{"formula": "otherwise H-covered Si(001) with a (2×1) reconstruction", "case": "reaction AsH2* + H* → AsH* + H2(g) (elimination from an adsorbed fragment; the group's H leaves with the other site's H) at neighbouring atoms of two dimers in one row (Si-AsH2 and Si-H), 2.36 nm² cell", "xc": "r2SCAN+rVV10", "remark": "its electronic state is in doubt; the saddle may be that of another motion", "H-H distance at the transition state (a bond that the reaction forms) [Å]": 0.76, "As-H distance at the transition state (a bond that the reaction breaks) [Å]": 2.69, "Si-H distance at the transition state (a bond that the reaction breaks) [Å]": 2.67, "lower bound on the transition state's imaginary frequency [cm-1]": 96}
{"formula": "otherwise H-covered Si(001)-2×1", "case": "reaction SiH3* + H* → SiH2* + H2(g) (elimination from an adsorbed fragment; the group's H leaves with the other site's H, and its Si atom bonds to that site) at neighbouring atoms of two dimers in one row (Ge-SiH3 and Ge-H), 2.36 nm² cell", "xc": "r2SCAN+rVV10", "H-H distance at the transition state (a bond that the reaction forms) [Å]": 0.77, "Si-Ge distance at the transition state (a bond that the reaction forms) [Å]": 4.72, "Si-H distance at the transition state (a bond that the reaction breaks) [Å]": 2.50, "Ge-H distance at the transition state (a bond that the reaction breaks) [Å]": 2.53, "lower bound on the transition state's imaginary frequency [cm-1]": 258}